DFT results

At the r2SCAN level, Mg3Ag7Ga2 (space group I4/mmm) shows a lattice constant a of 4.308 Å and a lattice constant c of 22.27 Å. At the r2SCAN level, N substituting for C (site 4 of 5) in Ta3NbC4 (space group R-3m) (4.17% N) shows a lattice constant a of 3.157 Å, a lattice constant c of 61.93 Å, a mean distance from the doped site to its 6 nearest neighbours of 2.302 Å and a change in volume per atom of -0.040 %.